anatase TiO2 [I41/amd], Cr on Ti's site, charge -1, spin 3/2, about D2d symmetry | r2SCAN on HSE06 geometries | total spin population on the Cr atoms 2.72 electrons | total spin population on the O atoms 0.13 electrons | total spin population on the Ti atoms 0.15 electrons